Computed values

Crystal, Symmetry, Functional, Heat of formation [eV/atom], measured
cubic Sr₃BiN, Pm3̄m, r²SCAN+rVV10, -1.11, -
Al2Te3, Imm2, r2SCAN, -0.55, "Al2Te3 (phase not stated): formation enthalpy -78 kcal/mol (298 K, combustion microbomb calorimetry)"
cinnabar HgTe, P3121, r2SCAN, -0.17, "HgTe (cubic, F-43m): formation enthalpy -32.2 kJ/mol (298 K)"
tetragonal Ba₂MnZnSb₂F₂, P4̄m2, r2SCAN, -2.05, -
Ba2CaTeO6, Fm-3m, r2SCAN, -2.63, -
tetragonal GaAlP₂, P4̄m2, HSE06, -0.63, -
tetragonal SbB₄As₃O₁₆, P4̄, r²SCAN+rVV10, -1.83, -
cubic LiScPd₂, Fm3̄m, r2SCAN, -0.72, -
monoclinic TiMoO₂(PO₄)₂, C2/c, r²SCAN+rVV10, -2.53, -
monoclinic Ni(OH)₂, Cm, r2SCAN, -1.10, Ni(OH)2 (α): formation enthalpy -529.7 kJ/mol (298 K)
hexagonal Al₅C₃N, P6₃mc, r2SCAN, -0.48, -
spinel CdIn2Se4, Fd-3m, HSE06, -0.67, -